Computed values

Crystal  Space group  Method  Result
Ga8As7P  F-43m  r²SCAN  mean linear thermal expansion (1000 K) 7.1 ppm/K; mean linear thermal expansion (1300 K) 7.2 ppm/K
ZnSeO3 (zinc selenite)  Pbca  r²SCAN  mean linear thermal expansion (100 K) 7.4 ppm/K; mean linear thermal expansion (200 K) 11.0 ppm/K; mean linear thermal expansion (300 K) 12.4 ppm/K; mean linear thermal expansion (400 K) 13.1 ppm/K; mean linear thermal expansion (500 K) 13.5 ppm/K